Calculated properties

bare Si(100)-p(2x2) slab with buckled dimers compared with an amorphous Al2O3 slab terminated by 7.2 OH per nm², initial uptake of AsH3 with no inhibitor, precursor at 10 Pa by transition-state theory on HSE06-D3(BJ)//r²SCAN+rVV10 (no better than guessing on published processes) (remark: r2SCAN+rVV10 missed its lab check on sticking probabilities; first steps on ideal surfaces, not a film's selectivity; one patch of a glass that a learned potential made; the limits are for a further step that takes 1 s or no time; the slab has a lower form; this approach missed its lab check on selectivity; uptake on Al2O3 may be too low) -> lower bound on log10 of the ratio of the uptake rate on bare Si to that on Al2O3 at 400 °C 8.8, lower bound on log10 of the ratio of the uptake rate on bare Si to that on Al2O3 at 500 °C 7.2, lower bound on log10 of the ratio of the uptake rate on bare Si to that on Al2O3 at 600 °C 4.9, upper limit on the base-10 logarithm of the ratio of precursor uptake rates on bare silicon versus Al2O3 at 400 °C 15.5, upper limit on the base-10 logarithm of the ratio of precursor uptake rates on bare silicon versus Al2O3 at 500 °C 14.7, upper limit on the base-10 logarithm of the ratio of precursor uptake rates on bare silicon versus Al2O3 at 600 °C 15.4